AM05+SOC run on Al₃PO₇ [R3m, no. 160], neutral aluminum monovacancy (V_Al), calculated in a cell of 33 atoms finished: cell spin magnetic moment = 2.999 μ_B, maximum atom-resolved spin moment = 0.548 μ_B, highest atom-resolved orbital moment m_L in absolute value = 0.013 μ_B
optB88-vdW run on TiZr₂TaSe₈ (titanium zirconium tantalum selenide) [C2/m, no. 12], neutral selenium monovacancy (V_Se) (site 3 of 4), calculated in a cell of 24 atoms finished: DOS near E_F (about ±0.4 eV) = 0.366 states/eV per atom
HSE12 run on Zr₄GaGe₇ (zirconium gallium germanide) [C2, no. 5], lead atom occupying a gallium lattice site (Pb_Ga), site fraction 1/4 finished: DOS near E_F (about ±0.4 eV) = 0.177 states/eV per atom
HISS run on Ca₂Cu₃O₅ (calcium copper oxide) [Cmmm, no. 65] finished: DOS near E_F (about ±0.2 eV) = 0.233 states/eV per atom